* CaBa₁₁Si₂₄ (space group R3̄m): DFT-r2SCAN a-axis length 14.29 Å, c-axis length 15.17 Å
* In3GaN4 (space group R-3m), neutral Ga-on-In antisite (site 2 of 2), 32-atom cell: DFT-PBEsol theoretical energy separation between the highest filled and lowest empty states 0.062 eV
* (100) UGeTe surface (space group I4/mmm), film thickness 6.1 Å: DFT-PBEsol work function φ 3.89 eV
* Co₆Mn₅Ge (space group Immm), v_Mn⁰ (site 1 of 3), 24-site supercell, all Δμ = 0 relative to the elemental phases: MACE-MPA-0 (machine-learned potential) defect formation energy 2.23 eV
* Ru2CoAl3 (space group P4/nmm), neutral C interstitial, 24-atom cell: DFT-r2SCAN mean density of states in a window of roughly ±0.4 eV centred on E_F 0.351 states/eV per atom
* WNbS₃Te (space group Pm), v_W⁰, 36-site supercell, all Δμ = 0 relative to the elemental phases: DFT-r2SCAN (remark: doubtful: it includes the strain energy of another functional's geometry) defect formation energy 4.05 eV
* CaLa2P (space group R-3m), (11-20) surface, 8.0 Å film: vdW-DF-C09 mean density of states in a window of roughly ±0.2 eV centred on E_F 1.294 states/eV per atom
* TaMo7N8 (space group Cm), P substituting for N (site 5 of 6), 1 in 16: DFT-HSE06 substitutional energy 2.15 eV
* In₂MnTi₆ (space group P6̄2m), Hg_In, 1 out of 6: DFT (LDA) (remark: doubtful: it includes the strain energy of another functional's geometry) substitutional energy 0.24 eV
* CdCu₂GeS₃Te (space group Cm): DFT-PBEsol bulk modulus 71 GPa
* (101) Cu₂BeI₄ surface (space group I4̄2m), film thickness 15.8 Å: DFT (LDA) (remark: doubtful: it includes the strain energy of another functional's geometry) surface formation energy 0.21 J m-2
* ordered Ta₀.₅Nb₀.₅C (space group R3m): PET-OMat-S (machine-learned potential) bulk modulus 300 GPa
* CoZr₃Hf₃Sb₂ (space group P6̄2m): DFT-PBEsol bulk modulus 131 GPa
* (010) Pt₃S₂Se₂Te₂ surface (space group Cm), film thickness 5.8 Å: SG4 mean density of states in a window of roughly ±0.2 eV centred on E_F 0.382 states/eV per atom
* (010) ZnRu₂La₆ surface (space group C2/m), film thickness 7.8 Å: DFT-PBEsol surface formation energy 0.87 J m-2
* SnSr₂S₃ (space group C2/c): DFT-HSE06 theoretical band-gap energy 2.66 eV
* (100) AuRhNb surface (space group I4mm), film thickness 8.4 Å: DFT-r2SCAN surface formation energy 2.39 J m-2
* AuPd₂Si₄ (space group R3̄m), Ge_Si (7-fold site), 1 out of 28: DFT-r2SCAN a-axis length 3.890 Å, c-axis length 26.32 Å, average distance from the dopant site to its 7 nearest neighbors 2.605 Å, relative change in volume per atom 0.402 %
* AlAsSe₃ (space group C2/m), v_Se⁰ (next to 2 Al and 1 As), 30-atom supercell: r2SCAN+D3(BJ) average outward breathing displacement of the defect's nearest neighbours -0.021 Å, max. displacement of host atoms 0.646 Å
* PdIn (space group Pm-3m), Si substituting for In, 1 in 16: DFT-PBEsol (remark: doubtful) substitutional energy 0.47 eV
* TlBaAs (space group P3m1), Zn_Tl, 1 out of 9: DFT-r2SCAN theoretical widest DOS gap near the Fermi level E_F 0.269 eV, theoretical energy separation between the highest filled and lowest empty states 0.000 eV
* (100) Pd₆LaTe₂ surface (space group I4mm), film thickness 6.2 Å: DFT-r2SCAN mean density of states in a window of roughly ±0.2 eV centred on E_F 0.537 states/eV per atom
* Si2Ge (space group P43212): PET-OMAD-S (machine-learned potential) G_VRH 44.95 GPa, Hill Young's modulus E_H 110.2 GPa, elastic stiffness constant C11 163.3 GPa, elastic stiffness constant C12 32.35 GPa, elastic stiffness constant C13 37.18 GPa, elastic stiffness constant C33 85.86 GPa
* Pd₇Co (space group Fm3̄m), v_Pd⁰ (next to 12 Pd), 32-atom supercell: DFT-HSE06 mean density of states in a window of roughly ±0.4 eV centred on E_F 0.500 states/eV per atom, spin polarization near E_F -65.65 %, total spin moment per cell 20.24 Bohr magnetons, highest spin moment of any atom 2.638 Bohr magnetons